Computed values

Q: What does one-shot HSE06 on r2SCAN+rVV10 orbitals and geometries give for a free-standing (211) film of 5 cation layers cut from antipolar orthorhombic (Pbca) Hf0.5Zr0.5O2 (indexed on a 10.0 × 5.2 × 5.1 Å cell, Hf and Zr in alternate planes, with 4 × (O replaced by NH) on each face per 90 Å² cell) (remark: not checked against measurements; sensitive to the arrangement of H; the k-mesh can miss a band edge)?
A: The electron affinity (from the bulk band edge, face with the higher vacuum level) is 1.64 eV and the electron affinity (from the bulk band edge, face with the lower vacuum level) is 1.60 eV.

Q: What does one-shot HSE06 on r2SCAN+rVV10 orbitals and geometries give for a freestanding rutile-type SnO$_{2}$ (P42/mnm) nanosheet with (110) faces and a thickness of 4 cation layers (2×1 cell, with 1 × (O replaced by 2 Cl) on each face per 43 Å² cell) (remark: not checked against measurements; the k-mesh can miss a band edge)?
A: The electron affinity (from the bulk band edge, mean of both faces) is 6.67 eV.